Simulation summary

[r2SCAN+U] Rb2TlNiF6 (space group R-3): formation energy = -2.49 eV per atom
[r²SCAN] EuMgCd (space group P-62m, #189): quadrupole coupling size (Mg) = 1.53 MHz, highest NQR line (Mg) = 0.432 MHz
[r2SCAN+rVV10] Ac3Bi2Te (space group Immm): absorption of a small sphere in water (400 to 700 nm) = 9.1 μm²/μm³, absorption of a small sphere in water (700 to 1350 nm) = 7.9 μm²/μm³
[r²SCAN] Na2LiPt2O6 (space group C2/m, #12): plasma frequency = 1.13 eV, rms Fermi velocity = 1.06 ×10⁵ m/s, resistivity times mean free path = 45.2 ×10⁻¹⁶ Ω m², lowest plasma frequency = 0.47 eV, highest plasma frequency = 1.44 eV, resistivity times mean free path along best axis = 28.9 ×10⁻¹⁶ Ω m²
[r²SCAN] Ba2Mg2SnSi (space group P4mm, #99): absorption of a small sphere in water (400 to 700 nm) = 11 μm²/μm³, absorption of a small sphere in water (700 to 1350 nm) = 1.8 μm²/μm³
[r²SCAN] La4ON3 (space group Cmmm): mean Bader basin volume (La) = 20.2 Å³, mean Bader basin volume (O) = 14.7 Å³, mean Bader basin volume (N) = 16.7 Å³
[r²SCAN] Au6ZnIn (space group Fmmm, #69): unscreened plasma energy of free electrons = 8.12 eV, least unscreened plasma energy over polarisations = 7.60 eV, plasmonic quality −ε1/ε2 at 633 nm = 2.2, sunlight absorbed by an opaque piece = 19 %, daylight through a 10 nm film = 44 %, width of hyperbolic range = 0.00 eV
[r2SCAN+U] KMn5(SeO3)6 (space group C2/c, #15): formation energy = -1.46 eV per atom